Calculated properties

1. trigonal Al1 B1 Ga1 Sb3 (P3m1): PET-MAD-S 1.6 (machine-learned potential) ΔHf 0.09 eV per atom
2. hexagonal Ag1 C6 (P6/mmm): PBEsol ΔHf 0.33 eV per atom
3. tetragonal Bi1 O8 Sc2 Ta1 (I-4): PBEsol ΔHf -2.60 eV per atom
4. cubic Au2 In1 Lu1 (Fm-3m): r²SCAN (remark: doubtful: it includes the strain energy of another functional's geometry) ΔHf -0.74 eV per atom
5. Ni2SiAl (P4/mmm): LDA ΔHf -0.58 eV per atom
6. In4Ga2PAs5 (C2): PBE ΔHf -0.27 eV per atom
7. Rb5Au3 (P3m1): RPBE ΔHf -0.10 eV per atom
8. tetragonal Nb1 Ru2 Ta1 (P4/mmm): PBE ΔHf -0.28 eV per atom
9. cubic Ag2 Br6 Sn1 (Fm-3m): r²SCAN ΔHf -0.48 eV per atom
10. hexagonal Cd1 Ir1 Th1 (P-62m): LDA (remark: doubtful: it includes the strain energy of another functional's geometry) ΔHf -0.58 eV per atom
11. cubic Sc1 Zr3 (Pm-3m): PBE ΔHf 0.03 eV per atom
12. trigonal Pt1 Rb2 Si2 (P-3m1): PET-MAD-S 1.6 (machine-learned potential) ΔHf -0.07 eV per atom
13. tetragonal Ca2 Nb1 O6 Ti1 (P4/mmm): PBEsol ΔHf -3.06 eV per atom
14. In2GaAs3 (Cc): PET-OMat-S (machine-learned potential) ΔHf -0.26 eV per atom
15. orthorhombic O8 Ru1 Ti1 V2 (Imm2): PW91 (remark: doubtful: it includes the strain energy of another functional's geometry) ΔHf -2.26 eV per atom
16. tetragonal Hf2 O6 Sn1 Sr1 (P4/mmm): vdW-DF-C09 ΔHf -3.21 eV per atom
17. orthorhombic Mn3 Re1 Ru2 Si3 (Amm2): PBE ΔHf -0.33 eV per atom
18. Ta6CN5 (P2/m): PET-MAD-S 1.6 (machine-learned potential) ΔHf -0.99 eV per atom
19. HfTa2C3 (C2/m): PET-OMat-S (machine-learned potential) ΔHf -0.80 eV per atom
20. trigonal Hf1 Nb1 O9 Pb3 Zr1 (P3m1): MACE-MPA-0 (machine-learned potential) ΔHf -2.48 eV per atom
21. monoclinic N2 Nb1 Ti1 (C2): PET-OMat-S (machine-learned potential) ΔHf -1.36 eV per atom
22. rhombohedral In2 Se1 Te1 (R3m): vdW-DF-C09 ΔHf -0.38 eV per atom
23. tetragonal Ga1 In1 S2 (I4/mcm), initially I4/mcm: PET-OMAD-S (machine-learned potential) (remark: doubtful: it includes the strain energy of another functional's geometry) ΔHf -0.55 eV per atom
24. orthorhombic Co1 Mn1 Ni6 (Pmm2): AM05 (remark: doubtful: it includes the strain energy of another functional's geometry) ΔHf 0.00 eV per atom